Computed values

Ta3Mo8 [C2/m, monoclinic]
functional: r²SCAN
avg. Bader charge (Ta): 0.61 e
avg. Bader charge (Mo): -0.23 e

Pr2AuP2O [C2/m, monoclinic]
functional: r²SCAN
avg. Bader charge (Pr): 1.91 e
avg. Bader charge (Au): -0.54 e
avg. Bader charge (P): -0.95 e
avg. Bader charge (O): -1.39 e

HgAs2O6 [P-31m]
functional: r²SCAN
avg. Bader charge (Hg): 1.28 e
avg. Bader charge (As): 2.87 e
avg. Bader charge (O): -1.17 e

L12 Pt3Ag [Pm-3m]
functional: r²SCAN
avg. Bader charge (Pt): -0.12 e
avg. Bader charge (Ag): 0.35 e

Fr5CuO2Se [P4/mmm, tetragonal]
functional: r²SCAN+rVV10
avg. Bader charge (Fr): 0.76 e
avg. Bader charge (Cu): 0.34 e
avg. Bader charge (O): -1.34 e
avg. Bader charge (Se): -1.46 e

Na2HgGe2S6 [Cc, monoclinic]
functional: r²SCAN
avg. Bader charge (Na): 0.88 e
avg. Bader charge (Hg): 0.58 e
avg. Bader charge (Ge): 1.43 e
avg. Bader charge (S): -0.87 e

C10H10Cl4I2N2O2U [C2/m, monoclinic]
functional: r²SCAN+rVV10
avg. Bader charge (N): -1.36 e
avg. Bader charge (H): 0.22 e
avg. Bader charge (U): 2.87 e
avg. Bader charge (C): 0.16 e
avg. Bader charge (O): -0.93 e
avg. Bader charge (I): 0.26 e

NiPtBi4 [P21/c]
functional: r²SCAN+rVV10
avg. Bader charge (Ni): -0.24 e
avg. Bader charge (Pt): -0.85 e
avg. Bader charge (Bi): 0.27 e

C10H13NOS [P-1, triclinic]
functional: r²SCAN+rVV10
avg. Bader charge (C): 0.15 e
avg. Bader charge (H): 0.07 e
avg. Bader charge (O): -1.16 e
avg. Bader charge (N): -1.33 e
avg. Bader charge (S): -0.02 e

Pt5Ge2 [C2/c, monoclinic]
functional: r²SCAN
avg. Bader charge (Pt): -0.33 e
avg. Bader charge (Ge): 0.83 e

type-I clathrate Na4Si23
functional: r²SCAN
avg. Bader charge (Na): 0.84 e
avg. Bader charge (Si): -0.15 e

Mg3Ni2Cu [Cmmm, orthorhombic]
functional: r²SCAN
avg. Bader charge (Mg): 1.56 e
avg. Bader charge (Ni): -1.66 e
avg. Bader charge (Cu): -1.36 e

KNa2BS3 [Pmmn, orthorhombic]
functional: r²SCAN+rVV10
avg. Bader charge (K): 0.85 e
avg. Bader charge (Na): 0.85 e
avg. Bader charge (B): 1.75 e
avg. Bader charge (S): -1.43 e

Sr2Ni4Sb3As [P-4m2, tetragonal]
functional: r²SCAN
avg. Bader charge (Sr): 1.39 e
avg. Bader charge (Ni): -0.28 e
avg. Bader charge (Sb): -0.37 e
avg. Bader charge (As): -0.54 e

Pd2PtAg6 [C2/m, monoclinic]
functional: r²SCAN
avg. Bader charge (Pd): -0.16 e
avg. Bader charge (Pt): -0.47 e
avg. Bader charge (Ag): 0.13 e

C15H18N2O4S [P-1, triclinic]
functional: r²SCAN+rVV10
avg. Bader charge (C): 0.39 e
avg. Bader charge (H): 0.07 e
avg. Bader charge (O): -1.19 e
avg. Bader charge (N): -1.32 e
avg. Bader charge (S): 0.33 e

AlSnTaO6 [P-31c, trigonal]
functional: r²SCAN
avg. Bader charge (Al): 2.60 e
avg. Bader charge (Sn): 2.65 e
avg. Bader charge (Ta): 3.04 e
avg. Bader charge (O): -1.38 e

LiAgBr2 [P-4m2, tetragonal]
functional: r²SCAN+rVV10
avg. Bader charge (Li): 0.90 e
avg. Bader charge (Ag): 0.48 e
avg. Bader charge (Br): -0.69 e

Cr2Te2Se [R-3m]
functional: r²SCAN+rVV10
avg. Bader charge (Cr): 1.06 e
avg. Bader charge (Te): -0.50 e
avg. Bader charge (Se): -1.12 e

Mn2RhN [R-3m, rhombohedral]
functional: r²SCAN
avg. Bader charge (Mn): 1.11 e
avg. Bader charge (Rh): -0.69 e
avg. Bader charge (N): -1.53 e

CrV2Te6 [C2/m, monoclinic]
functional: r²SCAN+rVV10
avg. Bader charge (Cr): 0.93 e
avg. Bader charge (V): 1.14 e
avg. Bader charge (Te): -0.53 e

Ca4PdGa [C2/c]
functional: r²SCAN
avg. Bader charge (Ca): 1.21 e
avg. Bader charge (Pd): -2.09 e
avg. Bader charge (Ga): -2.77 e

CaMnSb2 [P4/nmm, tetragonal]
functional: r²SCAN+rVV10
avg. Bader charge (Ca): 1.41 e
avg. Bader charge (Mn): 0.59 e
avg. Bader charge (Sb): -1.00 e

Ni2MnRhO6 [R3]
functional: r²SCAN+U
avg. Bader charge (Ni): 1.37 e
avg. Bader charge (Mn): 1.96 e
avg. Bader charge (Rh): 1.59 e
avg. Bader charge (O): -1.05 e